Computed values

Crystal, Space group, System, Theory, Remark, Surface energy [J/m2], experiment
Ga₃NPSb(100) slab, #44, 3.7 Å thick layer, HSE06, doubtful: it includes the strain energy of another functional's geometry, 0.37, -
Ga₂IrSc(110) slab, #63, 7.7 Å thick layer, HSE06, doubtful: it includes the strain energy of another functional's geometry, 1.88, -
NbAu2, P6/mmm, "(11-20) surface, 11.6 Å film", r2SCAN, -, 1.93, -
Al₂CuPtTi₂(112̄0) slab, #187, 8.7 Å thick layer, HSE06, doubtful: it includes the strain energy of another functional's geometry, 1.93, -
CdYCsBr₆(112̄0) slab, #149, 3.6 Å thick layer, PET-OMAD-S (machine-learned potential), -, 0.14, -
Cd₂MgSe₂Te(112̄0) slab, #156, 6.6 Å thick layer, HSE06, -, 0.33, -
orthorhombic Pt₃Si(001) slab, -, 13.8 Å thick layer, BEEF-vdW, doubtful: it includes the strain energy of another functional's geometry, 1.68, -
Ag7Al, I4/mmm, "(100) surface, 10.1 Å film", HSEsol, doubtful: it includes the strain energy of another functional's geometry, 1.14, -
SrYO, C2/m, "(001) surface, 7.8 Å film", PBEsol, -, 0.64, -
La3Ni2Ge2, Immm, "(100) surface, 4.3 Å film", HSE06, doubtful: it includes the strain energy of another functional's geometry, 1.08, -
Pt3Cu, R-3m, "(11-20) surface, 4.1 Å film", PET-OMat-S (machine-learned potential), -, 1.93, -
CrMo₂WN₄(112̄0) slab, #187, 7.0 Å thick layer, PET-OMat-S (machine-learned potential), -, 2.17, -
Pt2PdNi6, P42/mnm, "(100) surface, 3.8 Å film", PBEsol+SOC, -, 2.54, -
ZrHf₃CN₂(112̄0) slab, #160, 4.8 Å thick layer, MACE-MPA-0 (machine-learned potential), -, 2.27, -
Sr2PbSnO6, P21/c, "(010) surface, 8.8 Å film", r2SCAN, -, 1.19, -
bct Sn, I4/mmm, "(001) surface, 21.9 Å film", WC, doubtful: it includes the strain energy of another functional's geometry, 0.56, Sn (I41/amd): mean surface energy 0.68 J/m² (at the melting point)
CoPtZn2, Fm-3m, "(110) surface, 8.3 Å film", PET-OMat-S (machine-learned potential), -, 1.41, -
Cu₂Au₃(110) slab, #139, 8.0 Å thick layer, WC, doubtful: it includes the strain energy of another functional's geometry, 1.65, Cu0.4Au0.6 (alloy): mean surface energy 0.91 J/m² (1123 K)
Nb2Rh3Zn, P4/mmm, "(110) surface, 8.1 Å film", LDA, doubtful: it includes the strain energy of another functional's geometry, 2.72, -
palladium monoselenide (PdSe), #160, "(112̄0) slab, 5.3 Å thick layer", PET-MAD-S 1.6 (machine-learned potential), -, 0.40, -
TiRh4Al5, P4/mmm, "(110) surface, 6.3 Å film", PBEsol, -, 2.07, -
HfZr3Au2, P4mm, "(110) surface, 4.6 Å film", r2SCAN+rVV10+SOC, doubtful: it includes the strain energy of another functional's geometry, 2.03, -
Ni₂BaSi(112̄0) slab, #194, 10.0 Å thick layer, HSE06, doubtful: it includes the strain energy of another functional's geometry, 0.99, -
OsRuSrO₆(112̄0) slab, #149, 7.9 Å thick layer, r2SCAN, doubtful: it includes the strain energy of another functional's geometry, 0.90, -
MnFeB3, Cmcm, "(001) surface, 8.8 Å film", PBEsol, -, 3.05, -
AlCuAg₂(110) slab, #99, 4.3 Å thick layer, r2SCAN, -, 1.17, -
AlGa₂BAs₄(010) slab, #8, 9.6 Å thick layer, LDA, doubtful: it includes the strain energy of another functional's geometry, 0.77, -
In₃NiRh₂Y₃(101̄0) slab, #189, 19.3 Å thick layer, PBEsol, -, 1.49, -
PdRb₂F₃Br(110) slab, #38, 9.0 Å thick layer, vdW-DF3-opt1, doubtful: it includes the strain energy of another functional's geometry, 0.35, -
Pb3S2Se, Immm, "(001) surface, 12.7 Å film", HISS, doubtful: it includes the strain energy of another functional's geometry, 0.29, -
Sc3IrO, R-3c, "(10-10) surface, 7.0 Å film", SG4, doubtful: it includes the strain energy of another functional's geometry, 1.49, -
WAu, Pm-3m, "(110) surface, 13.6 Å film", MACE-MPA-0 (machine-learned potential), -, -0.08, -